Simulation summary

Fr2MnTiS4 (Fddd) / r2SCAN+rVV10 / average net Bader charge per Fr atom: 0.84 e / average net Bader charge per Mn atom: 1.15 e / average net Bader charge per Ti atom: 1.77 e / average net Bader charge per S atom: -1.15 e
H₆IrK₃ (Fm3̄m, #225) / r2SCAN / average net Bader charge per K atom: 0.80 e / average net Bader charge per Ir atom: 0.12 e / average net Bader charge per H atom: -0.42 e
KSrNpCl6 (P-31c) / r2SCAN+U / average net Bader charge per K atom: 0.89 e / average net Bader charge per Sr atom: 1.64 e / average net Bader charge per Np atom: 2.12 e / average net Bader charge per Cl atom: -0.77 e
Pd6In2As (P-62m) / r2SCAN / average net Bader charge per Pd atom: -0.26 e / average net Bader charge per In atom: 0.69 e / average net Bader charge per As atom: 0.17 e
Hf3Cu4Sn2 (P-62m) / r2SCAN / average net Bader charge per Hf atom: 1.43 e / average net Bader charge per Cu atom: -0.48 e / average net Bader charge per Sn atom: -1.19 e
F₇ScSn (P2₁/c, #14) / r2SCAN / average net Bader charge per Sc atom: 2.32 e / average net Bader charge per Sn atom: 2.89 e / average net Bader charge per F atom: -0.74 e
Na3Y2PuSe6 (C2/m) / r2SCAN+rVV10 / average net Bader charge per Na atom: 0.86 e / average net Bader charge per Y atom: 1.97 e / average net Bader charge per Pu atom: 1.73 e / average net Bader charge per Se atom: -1.37 e
G-phase Al₁₆Ni₇Zr₆ / r2SCAN / average net Bader charge per Zr atom: 1.13 e / average net Bader charge per Ni atom: -3.05 e / average net Bader charge per Al atom: 0.91 e